Simulation summary

[DD-PBE0] Al2TeSe4 [I4/m, tetragonal], under 1.5 GPa pressure: computed energy gap = 2.05 eV
[r2SCAN+SOC] In6AsP2Sb3 [C2/m, monoclinic]: atomic volume = 24.8 A^3/atom